Computed values

HSE gives trigonal ZnCdSSe (P3m1) a lowest zone-center optical phonon frequency (negative if imaginary) of 27.35 cm⁻¹.
r²SCAN gives monoclinic Cs3RbCu2P2 (cesium rubidium copper phosphide) (Pm) ((100) in-plane biaxial strain of -2.4%) a lowest zone-center optical phonon frequency (negative if imaginary) of 39.76 cm⁻¹.
GGA-PBEsol predicts that delafossite CoPdO2 (R-3m) has a lowest zone-center optical phonon frequency (negative if imaginary) of 161.2 cm⁻¹.
r²SCAN predicts that In3Al5P6Sb2 (R3m) has a lowest zone-center optical phonon frequency (negative if imaginary) of 27.06 cm⁻¹.
SevenNet-0 (machine-learned potential) gives hexagonal YPt6B2 (yttrium platinum boride) (P6/mmm) a lowest zone-center optical phonon frequency (negative if imaginary) of 52.57 cm⁻¹.
GGA-PBEsol gives orthorhombic NbTa2AsP2 (Amm2) a lowest zone-center optical phonon frequency (negative if imaginary) of 133.3 cm⁻¹.
MACE-MPA-0 (machine-learned potential) predicts that hexagonal CuIn intermetallic (P63/mmc) (+3% uniaxial deformation along [1-100], cell otherwise fixed) has a lowest zone-center optical phonon frequency (negative if imaginary) of 84.78 cm⁻¹.
PET-OMat-S (machine-learned potential) predicts that monoclinic Nb10CoRh intermetallic (C2/m) ((100) in-plane biaxial strain of -1.5%) has a lowest zone-center optical phonon frequency (negative if imaginary) of 62.12 cm⁻¹.